Simulation summary

Experiment gives NdFeO3 (Pnma) a density of 6.96 g/cm³ (single crystal, X-ray density, X-ray diffraction). DFT (r2SCAN) predicts that orthorhombic NdFeO₃ has a ρ_calc of 6.95 g/cm³ and an energy above the convex hull of competing phases of -25 meV atom⁻¹.
DFT (r2SCAN) gives Sc4BiS2 (Pnma) a ρ_calc of 5.17 g/cm³, an energy above the convex hull of competing phases of 49 meV atom⁻¹, a cohesive energy (E_coh) of 4.92 eV atom⁻¹ and a density of states at the Fermi energy of 0.51 per eV per atom.
As measured, PbSe (Fm-3m) has a density of 8.15 g/cm³ (300 K) and a cohesive energy of 523 kJ/mol (heats of formation). r²SCAN+rVV10 gives clausthalite (PbSe) a ρ_calc of 8.21 g/cm³, an energy above the convex hull of competing phases of -358 meV atom⁻¹ and a cohesive energy (E_coh) of 3.57 eV atom⁻¹.
DFT (r2SCAN) gives SrGe₄O₉ (P321) a ρ_calc of 4.87 g/cm³, an energy above the convex hull of competing phases of -7 meV atom⁻¹ and a cohesive energy (E_coh) of 5.14 eV atom⁻¹.
DFT (r2SCAN) gives Ba8Bi16O47S (Cm) a ρ_calc of 6.83 g/cm³, an energy above the convex hull of competing phases of 130 meV atom⁻¹ and a cohesive energy (E_coh) of 4.07 eV atom⁻¹.
r²SCAN+rVV10 gives AgCd₂InS₄ (Cm) a ρ_calc of 4.85 g/cm³, an energy above the convex hull of competing phases of 27 meV atom⁻¹ and a cohesive energy (E_coh) of 3.23 eV atom⁻¹.
r²SCAN+rVV10 gives Ga3O3N (Imm2) a ρ_calc of 6.29 g/cm³, an energy above the convex hull of competing phases of 76 meV atom⁻¹ and a cohesive energy (E_coh) of 4.83 eV atom⁻¹.
DFT (r2SCAN) predicts that FeV₁₆Si₇O₅₆ (P1̄) has a ρ_calc of 3.04 g/cm³, an energy above the convex hull of competing phases of 61 meV atom⁻¹ and a cohesive energy (E_coh) of 5.91 eV atom⁻¹.
r²SCAN+rVV10 gives ErBiCl₆ (Amm2) a ρ_calc of 5.09 g/cm³ and an energy above the convex hull of competing phases of 5 meV atom⁻¹.
Experiment gives RuSbS (P21/c) a density of 7.76 g/cm³ (arsenopyrite type, 298 K, X-ray density). r²SCAN+rVV10 gives RuSbS (P21/c) a ρ_calc of 7.70 g/cm³, an energy above the convex hull of competing phases of -36 meV atom⁻¹ and a cohesive energy (E_coh) of 4.74 eV atom⁻¹.
DFT (r2SCAN) gives Mn₄Cu₂Ga₂N (P4/mmm) a ρ_calc of 7.22 g/cm³, an energy above the convex hull of competing phases of 38 meV atom⁻¹, a cohesive energy (E_coh) of 3.73 eV atom⁻¹ and a density of states at the Fermi energy of 0.37 per eV per atom.
DFT (r2SCAN) gives Sc3Ni3Al (Cmcm) a ρ_calc of 4.96 g/cm³, an energy above the convex hull of competing phases of 29 meV atom⁻¹, a cohesive energy (E_coh) of 4.76 eV atom⁻¹ and a density of states at the Fermi energy of 0.57 per eV per atom.
Experiment gives MgAl2O4 (Fd-3m) a density of 3.6 g/cm³ (spinel, 298 K) and a cohesive energy of 6.101 eV per atom. DFT (r2SCAN) predicts that MgAl₂O₄ spinel (Fd3̄m) has a ρ_calc of 3.58 g/cm³, an energy above the convex hull of competing phases of -41 meV atom⁻¹ and a cohesive energy (E_coh) of 6.15 eV atom⁻¹.
DFT (r2SCAN) gives Fe₆GaB₂ (Immm) a ρ_calc of 7.58 g/cm³, an energy above the convex hull of competing phases of 77 meV atom⁻¹, a cohesive energy (E_coh) of 4.93 eV atom⁻¹ and a density of states at the Fermi energy of 0.47 per eV per atom.
When Si (Fd-3m) is measured, the density is 2.33 g/cm³ (diamond type) and the cohesive energy is 4.66 eV per atom (diamond, 0 K). DFT (r2SCAN) gives c-Si a ρ_calc of 2.31 g/cm³, an energy above the convex hull of competing phases of 0 meV atom⁻¹ and a cohesive energy (E_coh) of 4.67 eV atom⁻¹.
In experiments on Ni2Zn3Ge (Fd-3m), the density is 7.96 g/cm³ (Ni2SiZn3 type, X-ray density, X-ray diffraction). DFT (r2SCAN) gives Ni2Zn3Ge (Fd-3m) a ρ_calc of 8.25 g/cm³, an energy above the convex hull of competing phases of 11 meV atom⁻¹, a cohesive energy (E_coh) of 3.13 eV atom⁻¹ and a density of states at the Fermi energy of 0.32 per eV per atom.